B3LYP-D4/C-PCM with no outer waters predicts that [Co(SO4)(H2O)5] (solvent: water) (octahedral, quartet, ligand bound by 1 sulfuryl O; ligand, in any protonation state: sulfate) has a d(O–H) of the most positively charged hydrogen of 0.971 Å, a ZPE correction of 369.3 kJ mol⁻¹ and a cobalt coordination number (CN) of 6.

HSE06 on r2SCAN+rVV10 geometries gives Gd-substituted, oxygen-deficient TiO2 (α-PbO2 type, 2 Ti replaced and 1 O removed per 8 f.u.) (lowest arrangement found, stress-free) (remark: the same calculation in r2SCAN+rVV10 missed its lab check; the α-PbO2-type cell is probably only metastable; the α-PbO2-type cell is partly reconstructed; these methods wrongly put other TiO2 phases below rutile; the α-PbO2-type cell's phonons weren't tested) a total energy with respect to the rutile phase of -92.1 meV per formula unit.

optB88-vdW//rev-vdW-DF2 predicts that BHCl2* dissociation to BHCl* + Cl* at the (110) surface of molybdenum (remark: the same calculation in rev-vdW-DF2 missed its lab check) has a barrier height from the adsorbed reactant to the transition state of 0.05 eV and an ETS − E(gas-phase reactant) of -2.27 eV.

transition-state theory on ωB97M(2)//PBE0-D3(BJ) gives the gas-phase reaction BH2(NEt2) → BH3 + EtN=CHMe (remark: not checked against measurements; the saddle lies below the separated products) a log10 k_uni (s⁻¹) in the high-pressure limit at 200 °C of -10.2, a log10 k_uni (s⁻¹) in the high-pressure limit at 300 °C of -6.0 and a log10 k_uni (s⁻¹) in the high-pressure limit at 400 °C of -3.1.

harmonic transition-state theory on RPBE//rev-vdW-DF2 gives the elementary step CHNH2* + * → CHNH* + H* on CoSi2(111) with Si termination a log₁₀ of the forward rate constant kf (s⁻¹) at 200 °C of 7.2, a log₁₀ of the forward rate constant kf (s⁻¹) at 300 °C of 8.5, a log₁₀ of the forward rate constant kf (s⁻¹) at 400 °C of 9.4 and a log10 of the site-normalized backward rate constant in s⁻¹ at unit coverages, 300 °C of 5.4.

detailed balance with unit sticking on optB88-vdW//rev-vdW-DF2 predicts that IrCp(CO)2 adsorbed on Si-terminated IrSi(011) (axes b < a < c) (remark: the same calculation in rev-vdW-DF2 missed its lab check on binding energies) has a lg(k_des/s⁻¹) at T = 200 °C of -2.3, a lg(k_des/s⁻¹) at T = 300 °C of 1.4 and a lg(k_des/s⁻¹) at T = 400 °C of 4.0.

binary-encounter-Bethe (BEB) theory on Hartree-Fock orbitals with an ωB97M-V threshold gives gaseous Mo(CO)5 (name: pentacarbonylmolybdenum) (remark: not checked against measurements; its ionization threshold is unsure; Hartree-Fock's electronic state may differ from DFT's) a total EI cross section (10 eV) of 0.932 Å², a total EI cross section (12 eV) of 1.93 Å², a total EI cross section (15 eV) of 3.17 Å², a total EI cross section (20 eV) of 5.66 Å², a total EI cross section (30 eV) of 11.1 Å² and a total EI cross section (50 eV) of 16.2 Å².

r2SCAN-D4//ωB97X-D3(BJ) predicts that the gas-phase dissociative electron attachment e⁻ + InMeEt → InMe + C2H5⁻ (remark: not checked against measurements) has a reaction threshold energy from thermochemistry at 0 K of 1.28 eV.

r2SCAN+rVV10 predicts that a 2-atom W cluster on TiN(111), with a full layer of O in the places of the next N (lowest form found, unreacted with the surface) (remark: this method missed its lab check; rests on an intact structure that is metastable against reacting with the surface; an idealized termination) has a binding energy per atom relative to isolated adatoms (positive = bound) of 0.19 eV, an adatom detachment energy (one atom, final state an isolated adatom) of 0.38 eV, a formation energy per metal atom (reference: bulk metal) of 4.29 eV and an Eb/n relative to isolated gas-phase atoms (positive = bound) of 4.06 eV.

r2SCAN predicts that an O atom (bonded to 1 Ga and 2 Zn; 2.96 Å from the defect) at an O vacancy holding two H (charge +2; as one H on metal and a hydroxyl; the missing O was bonded to 2 Ga and 1 Zn; nearest metals Ga at 1.8 Å, Zn at 2.0 Å, Ga at 2.7 Å, Zn at 3.1 Å and Zn at 3.6 Å) in amorphous InGaZnO4 with a low mass density of 5.24 g cm⁻³ (remark: such values missed their lab check; a learned potential made the glass; the sign means little, as η is near 1) has a ¹⁷O C_Q of -4.58 MHz and an asymmetry parameter η of the electric field gradient tensor of 0.96.

r2SCAN predicts that an O atom (bonded to 4 In; 2.34 Å from the defect) at an O vacancy (charge +2; the missing O was bonded to 4 In; nearest metals In at 2.4 Å, In at 2.5 Å, In at 2.6 Å, In at 3.1 Å and In at 3.2 Å) in amorphous In-Ga oxide (In:Ga = 3:1) (remark: such values missed their lab check; a learned potential made the glass; includes a lasting rearrangement of the glass) has a ¹⁷O C_Q of -1.95 MHz and an asymmetry parameter η of the electric field gradient tensor of 0.49.

r2SCAN+rVV10 predicts that wurtzite AlN with 66.7% Ga on the cation sublattice (stress-free, one quasi-random Ga32Al16N48 cell) has an effective coordination number of Ga of 4.0, a mean bond length around Ga of 1.943 Å, an effective coordination number of Al of 4.0, a mean bond length around Al of 1.892 Å, an effective coordination number of N of 4.0 and a mean bond length around N of 1.924 Å.

r2SCAN+rVV10 predicts that Hf(MeCp)2Me(OMe) adsorbed on bare Ru(0001) (coverage 0.63 per nm², reacted: split into HfC13H17O (on Ru) and CH3 (on Ru), 1 Hf-C bond opened) (remark: this method missed its lab check; other products may be lower) has a reactive chemisorption energy, gas-phase reference (negative = exothermic) of -2.90 eV.

HSE06 predicts that interstitial B in monoclinic HfO2 in P21/c (charge +2, spin 1/2, about C1 symmetry, nucleus: O with 1 B at 1.44 Å and 3 Hf at 2.15 to 2.26 Å, 1.44 Å from the atom with the most spin) (remark: this charge is never the stable one) has an oxygen-17 hyperfine interaction tensor eigenvalue closest to zero of -23.4 MHz, a ¹⁷O A-tensor eigenvalue of intermediate magnitude of -23.7 MHz, a ¹⁷O A-tensor eigenvalue of largest magnitude of -56.0 MHz and an A_iso^core(¹⁷O) of 7.66 MHz.

ωB97M-V//PBE0-D3(BJ) predicts that the gas-phase reaction PdCl2(tmeda) → PdCl(tmeda) + Cl (tmeda: tetramethylethylenediamine) (remark: not checked against measurements) has a bond dissociation enthalpy at 298 K of 322.4 kJ mol⁻¹, a Gibbs free energy change of the reaction at 298 K and 1 bar of 274 kJ mol⁻¹, a Gibbs free energy change of the reaction at 500 K and 1 bar of 241 kJ mol⁻¹ and a Gibbs free energy change of the reaction at 700 K and 1 bar of 209 kJ mol⁻¹.

r2SCAN + Landauer transport gives the hcp Re twin boundary with twin plane (31-41) (remark: this method missed its lab check) a specific resistance (resistance × area) of 1.83 fΩ m², a ⟨R⟩, average electron reflection probability of 67.2 % and a Landauer conductance per unit cross-sectional area of 0.3677 ×10¹⁵ S/m².

rev-vdW-DF2 on r2SCAN+rVV10 geometries gives one CO2 molecule in Si4O5N2 with an amorphous structure (at one cell's bottleneck, in a ring of 8 Si, 3 N and 5 O atoms, centred 1.88 Å from the nearest atom of the undisturbed glass, closest contact C to O 2.39 Å) (remark: not checked against measurements; a learned potential made the glass; for the intact gas, which may also react with the glass) a permeation energy barrier ΔE_perm (top of the easiest pathway through the glass, with the free gas as zero) of 1.20 eV and an energy barrier for diffusion along the easiest path through the glass (highest point minus lowest-energy site) of 1.38 eV.

transition-state theory on HSE06-D3(BJ)//r2SCAN+rVV10 predicts that the reaction MoO2Cl2 → MoO2Cl* + Cl* on hydroxylated monoclinic ZrO2(-111), with 4.5 bridging OH per nm² (1.33 nm² cell, gas at 10 Pa) (remark: r2SCAN+rVV10 missed its lab check on sticking probabilities; includes a rearrangement of the surface; other bonds change too; the product can fall back, so it assumes a further step that takes 1 s; with estimated vibrations) has a log10 of the net rate per site in s⁻¹ at 150 °C, for this reaction in the absence of competing ones of -0.7, a log10 of the net rate per site in s⁻¹ at 250 °C, for this reaction in the absence of competing ones of -0.6, a log10 of the net rate per site in s⁻¹ at 350 °C, for this reaction in the absence of competing ones of -0.6 and a log10 of the net rate per site in s⁻¹ at 450 °C, for this reaction in the absence of competing ones of -0.6.

ωB97M-V//ωB97X-D3(BJ) gives the gas-phase dissociative ionization e⁻ + Ru(chd)(CO)2 → Ru(chd)(CO)⁺ + CO + 2 e⁻ (chd: 1,3-cyclohexadiene) (remark: not checked against measurements; far from the other functionals) a reaction threshold energy from thermochemistry at 0 K of 8.34 eV.

PBE0-D3(BJ)//ωB97X-D3(BJ) predicts that the gas-phase dissociative ionization e⁻ + GeMe4 → GeMe3 + CH3⁺ + 2 e⁻ (remark: not checked against measurements) has a reaction threshold energy from thermochemistry at 0 K of 13.34 eV.

r2SCAN+rVV10 predicts that one Kr atom in Si3N4 with an amorphous structure (at one cell's lowest site, centred 2.53 Å from the nearest atom of the undisturbed glass, closest contact Kr to N 2.70 Å, at rest) (remark: a learned potential made the glass) has a Bader charge on Kr of -0.01 e, a maximum host-atom displacement of 0.18 Å and a glass strain energy of 0.32 eV.

PBEsol predicts that HfO2:Sr (Pca2₁, 3.12% cation-site substitution, 1.56% of O sites vacant for charge balance) ((111) film at -2% biaxial strain, one quasi-random Hf31SrO63 cell, uniform polarization reversal with oxygen crossing the cation planes, through Pbcm) (remark: not checked against measurements) has an energy barrier for polarization reversal of 144.0 meV per formula unit, a ΔE(reversed − initial), same dopant site occupancy of -1.3 meV per formula unit and a Ps along c (ΔP/2) of 64.0 μC/cm².

HSE06 (partly with r2SCAN force constants) + T-matrix and Boltzmann transport predicts that the Fe interstitial in zinc-blende boron nitride (charge +2, no free-carrier scattering) (remark: the same calculation in r2SCAN missed its lab check on dopants that give free carriers; the defect's scattering is probably a little low; from a small supercell, whose images affect the defect strongly; rough, as a distortion around the defect is nearly unstable) has a lattice thermal conductivity at 300 K for a defect concentration of 1 × 10¹⁷ cm⁻³ of 896 W/m-K, a lattice component of the thermal conductivity at 300 K with 1 × 10¹⁸ defects per cm³ of 838 W/m-K, a lattice thermal conductivity at 300 K for a defect concentration of 1 × 10¹⁹ cm⁻³ of 593 W/m-K and a lattice thermal conductivity κL (300 K, 1e20 defects/cm³) of 205 W/m-K.

harmonic transition-state theory on optB88-vdW//rev-vdW-DF2 predicts that the Langmuir–Hinshelwood step cyclo[C(CHCH2)CHCHCHCH](a) + O(a) → cyclo[C(CHCH)CHCHCHCH](a) + OH(a) over Rh(211) (remark: the same calculation in rev-vdW-DF2 missed its lab check on barriers) has a 200 °C forward rate constant per site at unit coverages, log10(k/s⁻¹) of 0.8, a 300 °C forward rate constant per site at unit coverages, log10(k/s⁻¹) of 2.8, a 400 °C forward rate constant per site at unit coverages, log10(k/s⁻¹) of 4.3 and a log10 of the site-normalized backward rate constant in s⁻¹ at unit coverages, 300 °C of 4.7.

harmonic transition-state theory on optB88-vdW//rev-vdW-DF2 predicts that the surface reaction SiI2N(C(CH3)(NCH3))(CH3)(ads) → SiIN(C(CH3)(NCH3))(CH3)(ads) + I(ads) on δ-Ni2Si(100) (Ni termination, b < a < c setting) (remark: the same calculation in rev-vdW-DF2 missed its lab check on barriers; an adsorbate has partly split) has a log10 of the site-normalized backward rate constant in s⁻¹ at unit coverages, 300 °C of 3.0.

scalar-relativistic r2SCAN gives an isolated neutral Sr–Mo atom pair (lowest electronic state found, positive if the Mo end is positive) a dipole moment at a separation of 2.4 Å of -2.61 D, a dipole moment at a separation of 2.6 Å of -2.65 D, a dipole moment at a separation of 2.8 Å of -0.60 D and a dipole moment at a separation of 3 Å of -0.79 D.

ωB97M-V//ωB97X-D3(BJ) predicts that the gas-phase electron-impact dissociative ionization CH2FI + e⁻ → I⁺ + CH2F + 2e⁻ has a reaction threshold energy from thermochemistry at 0 K of 12.52 eV.

PBEsol + a Boltzmann size-effect model gives Pd2LaSi2 in I4/mmm (averaged over orientations, single crystal with fully diffuse surfaces) (remark: not checked against measurements; its bulk resistivity comes from a calculation that missed its lab check) an electrical resistivity at T = 295 K for a square cross-section interconnect line with 5 nm width of 48.4 μΩ·cm, an electrical resistivity at T = 295 K for a square cross-section interconnect line with 10 nm width of 34.9 μΩ·cm, an electrical resistivity at T = 295 K for a square cross-section interconnect line with 20 nm width of 28.0 μΩ·cm and an electrical resistivity at T = 295 K for a square cross-section interconnect line with 50 nm width of 23.9 μΩ·cm.

HISS gives an O vacancy near the interface between amorphous Al2O3 and bixbyite In2O3(001), Al2O3 on top (2.4 Å into the bixbyite In2O3 from interface 1) (remark: one site in one model; shallow levels aren't counted) an energetically favoured defect charge with the Fermi level at the VB edge of bixbyite-type In2O3 of 2 e and a most stable charge state for EF at the bixbyite In2O3 CBM of 0.00 e.

PBEsol predicts that wurtzite AlN:Sc with 25% cation substitution and Sc columns running along the c axis (stress-free, Al36Sc12N48 cell) (remark: the same calculation in r2SCAN+rVV10 missed its lab check) has a k_t² of 16.7 %.

collision-limit rate theory on PBE0-D3(BJ)//ωB97X-D3(BJ) gives the gas-phase ligand exchange ZrF4 + Al(C2H5)3 → Zr(C2H5)F3 + Al(C2H5)2F (remark: not checked against measurements; no saddle was found, and the real rate may be far lower; the pair may be trapped as a complex) a log10 k∞ at 100 °C (upper limit, k∞ in cm³ molecule⁻¹ s⁻¹) of -10.1, a log10 k∞ at 200 °C (upper limit, k∞ in cm³ molecule⁻¹ s⁻¹) of -9.8, a log10 k∞ at 300 °C (upper limit, k∞ in cm³ molecule⁻¹ s⁻¹) of -9.6 and a log10 k∞ at 400 °C (upper limit, k∞ in cm³ molecule⁻¹ s⁻¹) of -9.6.

LDA gives Hf0.5Zr0.5O2 + 6.25 at.% Sn (cation basis), orthorhombic Pbca, antipolar (stress-free, one quasi-random Hf15Zr15Sn2O64 cell) (remark: not checked against measurements) a ΔE relative to the polar Pca2_1 phase of -15.0 meV per formula unit.